DFT results

r2SCAN+rVV10 gives MnN2Se2 (space group C2/m) a calculated band gap of 0.0 eV.